rhombohedral lanthanum ruthenium iron oxide LaRu2FeO6 (R3, No. 146) was studied in OFR2, where its DOS near E_F (about ±0.2 eV) equals 0.967 states/eV per atom, its spin polarisation of the electronic states near the Fermi level equals 0.39 % and its maximum local spin moment equals 3.723 Bohr magnetons. monoclinic Hf2TaW6 intermetallic (C2/m, No. 12) (constrained to the Ti2TaW6 lattice) was studied in DFT-PBEsol, where its DOS near E_F (about ±0.2 eV) equals 0.678 states/eV per atom. tetragonal Hf2Cu2PbSiAs2 (P-4m2, No. 115) (constrained to the Hf2Cu2GeSiAs2 lattice) was studied in DFT-PBEsol, where its DOS near E_F (about ±0.2 eV) equals 0.132 states/eV per atom, its isotropic shear modulus μ (Hill approximation) equals 88.08 GPa, its Young's modulus (Voigt–Reuss–Hill average) equals 226.1 GPa, its c11 equals 299.6 GPa, its c12 equals 148.3 GPa and its c13 equals 117.3 GPa. GeC (P21/m) (at 2.5 GPa) was studied in DFT-HSE06, where its DOS near E_F (about ±0.2 eV) equals 0.096 states/eV per atom.